| crystal | theory | remark | energy of reaction with all species adsorbed separately [eV] |
|---|---|---|---|
| reaction Ru(CH3)Cp(CO)2* → Ru(cyclo[CCHCHCHCH])(CH3)(CO)2* + H* on Ru(0001) | RPBE//rev-vdW-DF2 | this method puts whole depositions too far uphill | -1.12 |